First-principles data

Compound, Case, Method, Remark, Result
unsupported 5-cation-layer ZrO2 (111) slab cleaved from the centrosymmetric orthorhombic Pbcn phase, "indexed on a 5.0 × 5.6 × 5.2 Å cell, bare", r2SCAN+rVV10, this method missed its lab check; the Pbcn crystal isn't quite a minimum; it may have no barrier to the lower form; only metastable, "Δd_1,2/d_bulk (cation layers counted from the surface, average of both surfaces) 0.3 %; Δd_2,3/d_bulk (cation layers counted from the surface, average of both surfaces) 0.5 %"
unsupported 8-cation-layer (110) slab cleaved from ferroelectric o-HfO2 (Pca21), "polar axis c, with 1 × (O replaced by 2 Cl) on each face per 36 Å² cell", r2SCAN+rVV10, not checked against measurements, "Δd_1,2/d_bulk (cation layers counted from the surface, average of both surfaces) -4.1 %; Δd_2,3/d_bulk (cation layers counted from the surface, average of both surfaces) 1.5 %; Δd_3,4/d_bulk (cation layers counted from the surface, average of both surfaces) -0.2 %; Δd_4,5/d_bulk (cation layers counted from the surface, average of both surfaces) 0.1 %"
"free-standing Hf0.5Zr0.5O2 slab (parent phase: monoclinic P21/c, orientation: (001), cation layers: 3)", "Hf and Zr in alternate planes, bare", r2SCAN+rVV10, this method missed its lab check; it may have no barrier to the lower form; only metastable, cation layer 1–2 spacing change vs. bulk (layer 1 on the higher-E_vac side) 1.8 %; cation layer 2–3 spacing change vs. bulk (layer 1 on the higher-E_vac side) 0.9 %